Calculations on a complex of Sr on the Hf site and Ta on the Hf site (SrHf–TaHf) in m-hafnium oxide (-2 charge state, S = 1/2, symmetry close to C1) with r2SCAN on HSE06 geometries yield a net spin on all the Hf atoms of 0.11 electrons, a net spin on all the O atoms of 0.26 electrons, a net spin on all the Sr atoms of 0.00 electrons and a net spin on all the Ta atoms of 0.63 electrons.